Simulation summary

At the HSE12 level, Bi3 Ir4 P4 Sb1 in P1 (remark: doubtful: it includes the strain energy of another functional's geometry) shows an energy of mixing ΔE_mix (reference states: IrSbP and IrBiP, both in space group P21/c) of 6.567 meV atom⁻¹.